{"compound": "amorphous Ga-Zn-O with Ga:Zn = 5:1", "system": "metal with a share of the trapped electrons at interstitial H (charge -1; with two electrons trapped on metals)", "method": "LAK ΔSCF on r²SCAN geometries", "remark": "not checked against measurements; a learned potential made the glass; without the cell's charged background, about 0.2 eV higher per unit of positive charge; some sites may ionize in a larger cell; some sites aren't minima in HSE06; most sites include a lasting rearrangement of the glass", "core-level Ga 2p binding-energy shift (relative to its element's mean in the defect-free film, mean over 57 sites where that is Ga) [eV]": -0.54, "core-level Ga 2p binding-energy shift (relative to its element's mean in the defect-free film, lowest of 57 sites where that is Ga) [eV]": -1.29, "core-level Ga 2p binding-energy shift (relative to its element's mean in the defect-free film, highest of 57 sites where that is Ga) [eV]": 0.08, "core-level Ga 2p binding-energy shift (relative to its element's mean in the defect-free film, mean over the 49 sites where it's bonded to 3 O) [eV]": -0.53, "core-level Ga 2p binding-energy shift (relative to its element's mean in the defect-free film, mean over the 8 sites where it's bonded to 4 O) [eV]": -0.56}
{"compound": "amorphous In-Ga oxide (In:Ga = 1:2)", "system": "metal with a share of the trapped electrons at an O vacancy holding one H (charge -1; with two electrons trapped on metals)", "method": "r²SCAN ΔSCF", "remark": "not checked against measurements; a learned potential made the glass; without the cell's charged background, about 0.2 eV higher per unit of positive charge; some sites aren't minima in HSE06; some sites include a lasting rearrangement of the glass; most sites are probably less stable than at charge +1", "core-level Ga 2p binding-energy shift (relative to its element's mean in the defect-free film, mean over 17 sites where that is Ga) [eV]": -0.52, "core-level Ga 2p binding-energy shift (relative to its element's mean in the defect-free film, lowest of 17 sites where that is Ga) [eV]": -0.85, "core-level Ga 2p binding-energy shift (relative to its element's mean in the defect-free film, highest of 17 sites where that is Ga) [eV]": -0.07}
{"compound": "amorphous Ga2O3", "system": "Ga atom (with a share of the trapped electrons; neighbours O at 1.84, 1.88 and 1.95 Å; nearest metal Ga at 2.42 Å; 2.97 Å from the defect) at interstitial H (charge -1; as a hydroxyl; nearest metals Ga at 2.4 Å, Ga at 2.5 Å, Ga at 2.8 Å, Ga at 3.0 Å and Ga at 3.0 Å)", "method": "HSE06 ΔSCF on r²SCAN geometries", "remark": "not checked against measurements; a learned potential made the glass; metals trap two of the electrons; includes a lasting rearrangement of the glass; without the cell's charged background, about 0.2 eV higher per unit of positive charge", "core-level Ga 2p binding-energy shift (relative to its element's mean in the defect-free film) [eV]": -0.06}
{"compound": "SiO2/GaN (polar faces)", "system": "Ga atom (bonded to 1 F at 1.76 Å and 3 N at 1.91 to 1.94 Å; bonded to the added F; 0.9 Å into the GaN from the interface at the Ga face (0001) of GaN) at a Ga dangling bond (backed by three N) with added F (charge 0; at the interface at the Ga face (0001) of GaN) in a stack", "method": "r²SCAN ΔSCF on HSE06 geometries", "remark": "atoms' shifts narrowly missed their lab check; one small model of the interface", "core-level Ga 2p binding-energy shift (relative to the same atom without the defect) [eV]": 0.28}
{"compound": "Al2O3 on GaN(0001)", "system": "Ga atom (bonded to 1 O at 1.93 Å and 3 N at 1.93 to 1.95 Å; bonded to the added O; 1.6 Å into the GaN from the interface at the N face (000-1) of GaN) at an N dangling bond (backed by three Ga) with O in place of the N (charge 0; 1.2 Å into the GaN from the interface at the N face (000-1) of GaN) in a stack", "method": "r²SCAN ΔSCF on HSE06 geometries", "remark": "atoms' shifts narrowly missed their lab check; one small model of the interface; the glass has partly ordered", "core-level Ga 2p binding-energy shift (relative to the same atom without the defect) [eV]": 0.17}
{"compound": "wurtzite GaN", "space_group": "P63mc", "system": "Be on Ga's site next to O on N's site, charge 0, atom: Ga with 3 N at 1.92 to 1.94 Å and 1 O at 1.95 Å, 2.0 Å from the defect", "method": "r²SCAN ΔSCF", "remark": "such values missed their lab check, which had only other elements", "core-level Ga 2p binding-energy shift (relative to the perfect crystal) [eV]": 0.37, "initial-state part of the Ga 2p shift (relative to the perfect crystal) [eV]": 0.28, "final-state (screening) part of the Ga 2p shift (relative to the perfect crystal) [eV]": 0.09}
{"compound": "amorphous In-Ga-Zn oxide (In:Ga:Zn = 5:1:3)", "system": "Ga atom (with a share of the trapped electrons; neighbours O at 1.87, 1.88 and 1.93 Å; nearest metal Zn at 2.46 Å; 1.42 Å from the defect) at an O vacancy (charge 0; the missing O was bonded to 1 In, 1 Ga and 1 Zn; nearest metals Ga at 1.4 Å, Zn at 1.6 Å, In at 2.1 Å, Zn at 3.3 Å and Zn at 3.4 Å)", "method": "HSE06 ΔSCF on r²SCAN geometries", "remark": "not checked against measurements; a learned potential made the glass", "core-level Ga 2p binding-energy shift (relative to its element's mean in the defect-free film) [eV]": -0.67}
{"compound": "amorphous Al2O3 film on amorphous InGa3Zn2O8", "system": "Ga atom (bonded to 4 O at 1.81 to 1.89 Å; 2.4 Å from the defect's centre; 0.4 Å into the amorphous InGa3Zn2O8 from the interface) at an O vacancy (charge +2; 0.2 Å into the amorphous InGa3Zn2O8 from the interface) in a stack", "method": "PBEsol ΔSCF on HSE06 geometries", "remark": "atoms' shifts narrowly missed their lab check; one small model of the interface; includes a wider rearrangement of the stack", "core-level Ga 2p binding-energy shift (relative to the mean line inside the amorphous InGa3Zn2O8 without the defect) [eV]": 0.56, "initial-state part of the Ga 2p shift (relative to the mean line inside the amorphous InGa3Zn2O8 without the defect) [eV]": 0.42, "final-state (screening) part of the Ga 2p shift (relative to the mean line inside the amorphous InGa3Zn2O8 without the defect) [eV]": 0.14}